DFT results

rev-vdW-DF2 predicts that the reaction Al(N(CH3)2)(Cp)* → Al(N(CH3)2)* + (Cp)* on Al-terminated RuAl(100) (remark: this method puts whole depositions too far uphill) has a reaction energy (each species adsorbed separately) of 0.08 eV.
optB88-vdW//rev-vdW-DF2 predicts that the bond-breaking step that turns adsorbed CH₃CCH into adsorbed CH₃CC plus hydrogen adatom on Al/Ir-terminated IrAl(110) (remark: not checked against measurements) has a reaction energy (each species adsorbed separately) of 0.54 eV.
RPBE//rev-vdW-DF2 gives the reaction Ti(N(CH3)2)2(NH3)Cl* → Ti(N(CH3)2)2(NH3)* + Cl* on N/Ti-terminated TiN(100) (remark: this method puts whole depositions too far uphill) a reaction energy (each species adsorbed separately) of 0.51 eV.
rev-vdW-DF2 predicts that the surface reaction cyclo[CH₂CHCHCHCHCH](ads) → CH₂CHCHCHCHCH(ads) on Cu(111) (remark: not checked against measurements) has a reaction energy (each species adsorbed separately) of 0.80 eV.
r2SCAN+rVV10//rev-vdW-DF2 predicts that the elementary step cyclo[C(C(CH)(CH₂))CCHC(CH₃)CHCH]* + O* -> cyclo[C(C(CH)(CH₂))CCHC(CH₂)CHCH]* + OH* on the Ru(10-15) surface (remark: not checked against measurements) has a reaction energy (each species adsorbed separately) of -0.08 eV.
r2SCAN+rVV10 gives the reaction ethanedithiol → C2H5S2* + H* (by S-H scission, opening one of the surface's Si-O bonds; ethanedithiol = 1,2-ethanedithiol) on methylated a-SiO₂ (SiOCH model) with 2.8 Si-CH₃ and 1.4 OH per nm² (1.45 nm² of surface per supercell) (remark: not checked against measurements; one patch of a glass that a learned potential made; the slab may have a lower form) a reaction energy (from the separated reactants to the adsorbed products) of -0.39 eV.
optB88-vdW//rev-vdW-DF2 gives the elementary step *CH + *O → *C + *OH over Ir(211) (remark: not checked against measurements) a reaction energy (each species adsorbed separately) of 0.36 eV.
r2SCAN+rVV10//rev-vdW-DF2 predicts that the reaction SiHN(CH3)2* → SiN(CH3)2* + H* on Si-terminated IrSi(011) (axes b < a < c) (remark: not checked against measurements) has a reaction energy (each species adsorbed separately) of 0.48 eV.
r2SCAN+rVV10//rev-vdW-DF2 predicts that the reaction MoO(PhEt)* → MoO* + PhEt* on Mo(321) (PhEt: ethylbenzene) (remark: this method puts whole depositions too far uphill) has a reaction energy (each species adsorbed separately) of 0.05 eV.
rev-vdW-DF2 predicts that CHC_ads → C2_ads + H_ads on silicon-terminated tetragonal MoSi₂(112) (remark: not checked against measurements) has a reaction energy (each species adsorbed separately) of 1.06 eV.
r2SCAN+rVV10//rev-vdW-DF2 predicts that the formation of SiH₃SiH₂SiH₂* and HF* from Si₃H₈* and F* on the Si-terminated (021) surface of C49-TiSi₂ (lattice constants a < c < b) (remark: not checked against measurements; an adsorbate has partly split) has a reaction energy (each species adsorbed separately) of 0.89 eV.
rev-vdW-DF2 predicts that the dissociation of adsorbed CN into C and N adatoms on Rh(111) with 4.0 preadsorbed C atoms per nm² (slab area 1.01 × 10⁻¹⁴ cm² per cell) (remark: not checked against measurements; the layer rearranges into a higher form than its reference, and a lower one may exist) has a reaction energy (each species adsorbed separately) of 0.25 eV.
RPBE//rev-vdW-DF2 predicts that the reaction Rh(CH2CCH2)* → Rh* + CH2CCH2* on Si-terminated MnP-type RhSi(011) (axes b < a < c) (remark: this method puts whole depositions too far uphill) has a reaction energy (each species adsorbed separately) of 0.48 eV.
ωB97M-V//r2SCAN+rVV10 gives the etch step *OH + *OH → *O + H2O(g) (H2O forming from OH and a neighbouring OH; once the site has reacted with 2 HCl) on pristine tetragonal SrTiO₃(001) with SrO termination (periodic surface cell, 1.21 nm² in area) (remark: not checked against measurements; the initial surface may have a lower form; the product is barely a minimum) a reaction energy (to the adsorbed products, before desorption) of 0.46 eV.
rev-vdW-DF2 predicts that the dissociation step *CH₂C → *CH₂ + *C on the Si-terminated (110) facet of Mo₃Si (remark: not checked against measurements) has a reaction energy (each species adsorbed separately) of 1.14 eV.
r2SCAN+rVV10 gives the reaction [C4H9S]* + MoO2Cl2 → Cl* + [C4H9S]MoO2Cl at a full inhibitor layer of butanethiol (bound by BuSH + OH* → C4H9S* + H2O; 4.1 per nm²) on amorphous MoO₃, OH coverage 4.1 nm⁻² (native MoOx model) (1.46 nm² of surface per supercell) (remark: not checked against measurements; one patch of a glass that a learned potential made) a reaction energy (from the separated reactants to the separated products) of 1.51 eV.